- rutile SnO2, rhenium substitutional on tin, total magnetization (μB): 0 for q = +3, 1 for q = +2: DD-r2SCAN mass-weighted lattice relaxation ΔQ between the +3 and +2 charge states 2.29 amu^½ Å, maximum ionic displacement between the +3 and +2 charge states 0.11 Å
- interstitial O near the interface of Al2O3 on Al0.25Ga0.75N(0001), 0.9 Å into the amorphous Al2O3 from interface 1, the Ga face, (0001), of Al0.25Ga0.75N against Al2O3, bonded to 3 Al at charge +1, bonded to 3 Al at charge -2: DFT-HSE06 (remark: one site in one model; the defect moves or rebonds away from this site; this method missed its lab check; includes rebonding) 1D configuration coordinate offset ΔQ, charge states 0/-2 10.3 amu^½ Å
- monoclinic ZrO2 (P21/c, #14), Sr substitutional on Zr (Sr_Zr), net magnetization 1 μB (q = -1), 0 μB (q = -2): DFT-r2SCAN (remark: one charge is never the lowest (negative U)) mass-weighted lattice relaxation ΔQ between the -1 and -2 charge states 2.76 amu^½ Å, maximum ionic displacement between the -1 and -2 charge states 0.26 Å
- α-Al2O3 (R-3c), interstitial Mo, net spin 1 μB at charge +1 and 0 μB at charge 0: DFT-r2SCAN mass-weighted lattice relaxation ΔQ between the +1 and 0 charge states 0.99 amu^½ Å, maximum ionic displacement between the +1 and 0 charge states 0.06 Å